First-principles data

* Ni7Co2La3 in R-3m: r2SCAN meta-GGA 5d-projected local density of states at the Fermi level per eV per lanthanum atom 0.42, 4f-projected local density of states at the Fermi level per eV per lanthanum atom 0.071, 3d-projected local density of states at the Fermi level per eV per cobalt atom 1.67, 3d-projected local density of states at the Fermi level per eV per nickel atom 0.59
* ZnAg2La6 in P-3m1: r2SCAN meta-GGA width of the photon-energy range with hyperbolic dispersion 0.00 eV, mean interband ε″ (800–2500 nm) 42
* Tl3BSeS2 in P21/m: r2SCAN+rVV10 heat of formation -0.47 eV atom⁻¹
* ZnCuRhHf in I-4m2: r2SCAN meta-GGA interband contribution to ε2 at 0.5 eV 64, interband contribution to ε2 at 0.75 eV 46, interband contribution to ε2 at 1 eV 37, interband contribution to ε2 at 1.25 eV 25, interband contribution to ε2 at 1.5 eV 25, interband contribution to ε2 at 2 eV 24
* Ti2O2F3 in Cc: r2SCAN+U elastic constant C46 -14.3 GPa
* V2Br3Cl3 in P1: HSE06 hybrid DFT magnitude of the largest V magnetic moment within atomic spheres 1.73 μB
* Cs3Re4O16P3 in P-43m: r2SCAN meta-GGA electron effective mass m* 10.00 m0
* Rh2La3B2P3 in I4/mmm: r2SCAN meta-GGA heat of formation -1.19 eV atom⁻¹
* La3YCu2 in Pmc21: r2SCAN meta-GGA interband contribution to ε2 at 0.5 eV 56, interband contribution to ε2 at 0.75 eV 47, interband contribution to ε2 at 1 eV 41, interband contribution to ε2 at 1.25 eV 40, interband contribution to ε2 at 1.5 eV 31, interband contribution to ε2 at 2 eV 22
* Co2HfMg in Fm-3m: r2SCAN meta-GGA mean Bader basin volume V_Bader of Mg 5.2 Å^3, mean Bader basin volume V_Bader of Hf 14.7 Å^3, mean Bader basin volume V_Bader of Co 19.3 Å^3
* MoFr2OCl5 in I4mm: r2SCAN+U+rVV10 mean Mo spin moment together with the spin it induces in its surroundings 1 μB
* CsReP2O8 in P-3: r2SCAN meta-GGA largest local spin moment inside an integration sphere 0.93 μB
* Ca6ThTe8 in Fm-3m: r2SCAN+rVV10 computed energy band gap 1.80 eV
* Na2MnTe2 in Ibam: r2SCAN+rVV10 number of 3d electrons per manganese atom in filled states 5.5, occupied Mn 3d band center relative to the valence band maximum -2.64 eV, number of 5s electrons per tellurium atom in filled states 1.8, occupied Te 5s band center relative to the valence band maximum -10.24 eV, number of 5p electrons per tellurium atom in filled states 5.1, occupied Te 5p band center relative to the valence band maximum -1.69 eV
* Ga2Eu in Imma: r2SCAN meta-GGA number of 4p electrons per gallium atom in filled states 2.0, normalized first moment of the occupied Ga 4p projected density of states about EF -2.85 eV
* Cu5Sr2Ge3 in Ibam: r2SCAN meta-GGA mean Bader basin volume V_Bader of Sr 17.8 Å^3, mean Bader basin volume V_Bader of Cu 16.3 Å^3, mean Bader basin volume V_Bader of Ge 21.3 Å^3